Calculations on HF$_{2}$⁻ etching of the Si–As bond of SiF$_{3}$–AsH$_{2}$ in water, a cluster representation of arsenic-doped silicon (3 further explicit waters, etchant at 1 mol/L, an alternative to the lowest path found, associative path) with LC-ωPBE-D3(BJ)/SMD//B3LYP-D4 (remark: this method missed its lab check; rough, as a constrained structure stands in for a saddle) yield a ΔG‡(25 °C, largest rise from reactants or any earlier minimum) of 34.2 kJ/mol.
With TASK, we obtain for V_O defect in the interface region of a-La$_{2}$O$_{3}$ on a-HfO$_{2}$ (0.5 Å into the amorphous La2O3 from interface 1, at a site bonded to 1 Hf + 3 La) (remark: one site in one model; a lower structure may be missing; the same calculation in HSE06 missed its lab check) a thermodynamic charge-state transition energy (+2/+1) measured from the valence band top of amorphous La$_{2}$O$_{3}$ of 3.05 eV.
With HSE06, we obtain for a nearest-neighbor Cd$_{Ga}$–F$_{i}$ pair in α-GaN (charge -1, spin 1/2, about C1 symmetry, nucleus: Ga with 4 N at 1.88 to 1.95 Å, 1.88 Å from the atom with the most spin) (remark: the isotropic part lacks core polarization) a principal value of A(⁶⁹Ga) closest to zero of -107 MHz, a ⁶⁹Ga A-tensor eigenvalue of intermediate magnitude of -124 MHz and a largest-magnitude principal value of the ⁶⁹Ga hyperfine tensor of -126 MHz.
With rev-vdW-DF2, we obtain for CH$_{2}$CN(ads) → CHCN(ads) + H(ads) on RuAl(110) with mixed Al/Ru termination a length of the breaking C-H bond in the transition state of 1.55 Å, a transition-state imaginary-mode wavenumber with immobile slab atoms, sign dropped of 866 cm^-1, a net atomic Bader charges summed over the adsorbate in the transition state of -1.30 e and a zero-point energy contribution to the forward activation barrier of -0.18 eV.
With rev-vdW-DF2, we obtain for the band of the O-H stretch of hydrogen-bonded OH bonded to two La (one mode per cell) at the reacting site before the step O-H* + HfCl4 → O-HfCl3* + HCl on hydroxylated hexagonal La2O3(0001), with 10.0 OH per nm² (1.2 nm² cell) (remark: one of several forms of this termination) an average length of the stretching bonds of 0.980 Å.
Calculations on the (10$\bar{1}$0) face of ruthenium with one palladium atom incorporated substitutionally in its first atomic layer with r2SCAN+rVV10 on rescaled rev-vdW-DF2 geometries (remark: the same calculation in rev-vdW-DF2 missed its lab check on pure metals) yield an E$_{sub}$ (Pd replacing Ru, solid Pd and Ru as references) of -0.41 eV and a segregation energy E$_{seg}$ with respect to the same type of site at a depth of 4.6 Å (negative if this site is favoured) of -0.90 eV.
With r2SCAN molecular dynamics, we obtain for the recoil ejection of Hf from the surface of hydroxylated monoclinic HfO2(001), with 7.6 bridging OH per nm², then modified (OH replaced by F: 0.9 per nm²) (kick along the outward normal to the Hf atom, which has 5 Hf-O and 1 Hf-F bonds to the surface and lies 1.75 Å below the highest atom, 1.06 nm² cell at 0 K, one trajectory after a recoil of 17.22 eV, the departing fragment being the kicked atoms with any ligands that hung on them, less any that have broken away) (remark: may be off, as the trajectory didn't conserve energy well) a F$_{restore}$ on the departing fragment, t = 13.3 fs of 7.14 eV/Å, a F$_{restore}$ on the departing fragment, t = 25.3 fs of 5.80 eV/Å, a F$_{restore}$ on the departing fragment, t = 40.3 fs of 4.88 eV/Å, a F$_{restore}$ on the departing fragment, t = 58.3 fs of 3.20 eV/Å, a F$_{restore}$ on the departing fragment, t = 77.8 fs of 5.61 eV/Å and a F$_{restore}$ on the departing fragment, t = 103.3 fs of -0.51 eV/Å.
With LDA, we obtain for rock-salt CaO with 2 Ba for Ca in 16 formula units (one quasi-random cell, stress-free, space group Fmmm, pseudocubic axes a ≤ b ≤ c, single domain at 0 K and fixed strain) (remark: not checked against measurements) a large-signal ε$_{r}$ (E ∥ c, ±1 MV/cm) of 28.4, an induced polarisation along the c axis at 1 MV/cm of 2.42 μC/cm2 and an energy storage density at 1 MV/cm along c of 1.21 J/cm³.
Calculations on the reactant complex of the gas-phase abstraction Cu(iPr-amd) + O → Cu(CH3CH(CH2)NC(CH3)NCH(CH3)CH3) + OH (triplet; iPr-amd: N,N'-diisopropylacetamidinate) with ωB97X-D3(BJ) yield a length of the C–H bond that is cleaved in the reaction of 1.10 Å, a MBO(C–H) for the bond broken during the reaction of 0.96, an O–H separation for the bond created by the reaction of 3.51 Å and an O-H Mayer bond order (bond formed by the reaction) of 0.00.
Calculations on the K$_{Al}$ defect in 2H-AlN with HSE06 (remark: a further charge may be stable) yield a maximum stable charge state of 2 e and a lowest stable charge state of -2 e.
Calculations on the Y$_{Ge}$ defect in alpha-quartz GeO$_{2}$ (charge 0, spin 1/2, about C1 symmetry, nucleus: Y with 6 O at 2.04 to 3.05 Å, part of the defect, 2.48 Å from the atom with the most spin) with HSE06 (remark: a lower, rearranged state exists; the isotropic part lacks core polarization) yield a smallest-magnitude principal component of A(⁸⁹Y) of 4.78 MHz, a ⁸⁹Y principal hyperfine coupling constant (intermediate in magnitude) of 4.82 MHz and a largest-magnitude principal value of the ⁸⁹Y hyperfine tensor of 4.97 MHz.
Calculations on a SnSSe/ZrSe$_{2}$ van der Waals bilayer midway between AbC AbC and AbC BcA stacking, upper SnSSe layer with Se facing ZrSe$_{2}$, S facing vacuum and Sn in between (sites lettered from the bottom, anions in capitals, strained to a common lattice) with rev-vdW-DF2 (remark: not checked against measurements; sensitive to the choice of valence shells) yield a ΔE relative to AbC AbC stacking of 25.37 meV per unit cell and a van der Waals gap (distance between facing atomic planes) of 3.133 Å.
With DD-PBE0 on HSE06 geometries, we obtain for Ir on Zr's site in monoclinic ZrO2 [P21/c] (charge -2, spin 1/2, about C1 symmetry, nucleus: Zr with 7 O at 2.03 to 2.29 Å, 3.81 Å from the atom with the most spin) (remark: hardly checked against measurements for such a metal; this charge is never the stable one; the isotropic part is numerically unsure by about 3 MHz; the isotropic part lacks core polarization) an isotropic hyperfine parameter a for zirconium-91 of 4.12 MHz.
Calculations on an O vacancy with one H 2.1 Å away (charge 0; as H on metal; the missing O was bonded to 3 Ga; the metals nearest to the vacant site are Ga at 1.1 Å, Ga at 1.8 Å, Ga at 3.0 Å, Ga at 3.5 Å and Ga at 3.7 Å) in amorphous Ga2O3 with LAK on r2SCAN geometries (remark: not checked against measurements; a learned potential made the glass; this form is never the stable one in HSE06) yield a root-mean-square width of the entire electron spin resonance spectrum arising from indium, gallium and hydrogen hyperfine interactions of 40.8 mT, a square root of the second central moment of the full EPR spectrum due to In, Ga and H hyperfine interactions without the nucleus contributing most of 7.3 mT and a spin delocalization (participation ratio, fraction of the ~180-atom cell) of 0.038.
Calculations on an yttrium adatom on tantalum (110) with transition-state theory on PBEsol with r2SCAN+rVV10's prefactor (remark: the same calculation in r2SCAN+rVV10 missed its lab check on barriers; only a scale, as the barrier is under 3 kT) yield a per-path rate constant for hopping in the lowest-barrier direction at 250 °C of 1.4e+11 s⁻¹ and a per-path rate constant for hopping in the lowest-barrier direction at 400 °C of 2.4e+11 s⁻¹.
With r2SCAN+rVV10, we obtain for one Au adatom on strained Cu(100) (ε$_{xx}$ = ε$_{yy}$ = +3%) (remark: this method missed its lab check on metal adatoms) an E$_{ads}$ (vs. isolated atom, negative = bound) of -3.845 eV.
Calculations on an O atom (neighbours Ga at 1.89 Å (which has 4 O), Zn at 2.07 Å (5 O), Zn at 2.09 Å (4 O), In at 2.20 Å (6 O)) in amorphous mixed oxide of indium, gallium and zinc in the atomic proportions 2:1:3 (defect-free, quenched sample 5, 1 eV broadening, energy scale calibrated to ZnO's measured peak) with LAK with a full core hole on r2SCAN geometries (remark: such values missed their lab check; a learned potential made the glass) yield a photon energy at which the O K-edge absorption cross section first reaches 0.25 Mb of 532.31 eV, a centre of gravity of the oxygen K-edge X-ray absorption spectrum over 528–548 eV of 538.58 eV, a location of the 1st of 2 maxima in the O K-edge absorption cross-section of 534.2 eV and a position of the 2nd of 2 oxygen K-edge absorption peaks of 537.5 eV.
With DD-PBE0 on HSE06 geometries, we obtain for a nearest-neighbor N$_{O}$–N$_{O}$ pair in C-type Y$_{2}$O$_{3}$ (charge +1, spin 1/2, about C2 symmetry, nucleus: O with 4 Y at 2.24 to 2.33 Å, 2.97 Å from the atom with the most spin, mean of 2 alike) an isotropic hyperfine interaction with the oxygen-17 nucleus of 0.59 MHz, an anisotropic ¹⁷O hyperfine coupling constant b (A∥ = a + 2b) of -0.12 MHz, a ¹⁷O quadrupolar coupling constant C$_{Q}$ of -1.12 MHz and a Voronoi spin population of the atom of -0.001 electrons.
Calculations on interstitial As in zinc-blende GaAs [F-43m] (net spin 0 μB at charge +1 and 1 μB at charge 0, in a metastable form at charge +1) with HSE06 yield an offset ΔQ of the potential energy curve minima for charge states +1 and 0 of 3.18 amu^½ Å and a max. atomic displacement, +1/0 of 0.16 Å.
Calculations on F$_{i}$ diffusion in cubic Co1 Si2 [Fm$\bar{3}$m, No. 225] with PBEsol on rescaled r2SCAN geometries (remark: not checked against measurements; reaching this path from the most stable site may cost more) yield an E$_{m}$ (3D diffusion, without ZPE) of 1.42 eV and a ZPE-corrected 3D migration barrier (ZPE from r2SCAN) of 1.41 eV.
With RPBE//rev-vdW-DF2, we obtain for the elementary step Co(PF$_{3}$)$_{4}$* + * → Co(PF$_{3}$)$_{3}$* + PF$_{3}$* on Co(0001) an E$_{TS}$ − E$_{IS}$, with the adsorbed reactant as initial state of 0.78 eV.
Calculations on the reaction Si-O + HBr → Si-Br + H-O of one molecule with one Si-O bond in Si$_{42}$C$_{10}$O$_{64}$ model of amorphous silicon oxycarbide containing 9 at.% carbon and no hydrogen (at one 1.66 Å bond picked as typical, with the attacked Si bonded to 3 O and 1 C, and the leaving O to 2 Si at an angle of 129° to the bond) with PBE0-D3(BJ) on r2SCAN+rVV10 geometries (remark: barely checked against measurements; the glass is a bond-switching model; probably about 0.2 eV too low, to judge by coupled cluster on molecules; the attacked bond doesn't fully break) yield a reaction barrier measured from the free molecule and the empty glass of 1.63 eV and an activation energy relative to the molecule's lowest-energy state next to the bond of 2.07 eV.
With optB88-vdW//rev-vdW-DF2, we obtain for adsorbed SiH$_{3}$ on the Si-terminated tetragonal-phase WSi$_{2}$(112) slab with a preadsorbed CH$_{3}$ coverage of 4.8 nm⁻² (1.24 nm² cell) (remark: the same calculation in rev-vdW-DF2 missed its lab check on clean surfaces) a formation energy with SiH$_{4}$(g) and H$_{2}$(g) as reference states of -0.05 eV.
With r2SCAN, we obtain for the Pb$_{Al}$ defect in tetragonal Al1 In1 P2 [P$\bar{4}$m2, No. 115] a number of unpaired electrons per defect of charge +1 of 0.0, a number of unpaired electrons per defect of charge 0 of 1, a number of unpaired electrons per defect of charge -1 of 0.0 and a local magnetic moment on the Pb atom in charge state 0, within its PAW sphere of 0.10 μ_B.